[DFT-PBEsol] RuPt3 (space group I4/mmm): density of states within about 0.2 eV of the Fermi level = 1.315 states/eV per atom, mean Fermi velocity = 3.665 10⁵ m/s, Drude plasma energy (mean over directions) = 6.405 eV, Drude plasma energy (in the basal plane) = 7.031 eV, Drude plasma energy (along c) = 4.920 eV, resistivity times mean free path, ρλ (mean over directions) = 5.744 10⁻¹⁶ Ω m²